Computed values

| compound | symmetry | system | theory | computed smallest valence-to-conduction band gap at the same k-point [eV] |
|---|---|---|---|---|
| ZnIn4N4S | R3m, no. 160 | (0001)-plane biaxial strain: +1% | HSE | 0.440 |
| Cs2BaCl4 | I4/mmm, no. 139 | - | PBE0 | 6.608 |
| KIrSe2 | P-3m1, no. 164 | - | DD-RSH-CAM | 2.368 |
| NaAgGa2S2Te2 | C2, no. 5 | - | r²SCAN | 1.792 |